First-principles data

compound; symmetry; system; functional; ionization potential [eV]
Na3InCl6; P-31c, trigonal; (10-11)-oriented surface, outermost layer Cl, subsurface Na, from the bulk band edges; r²SCAN+rVV10; 7.58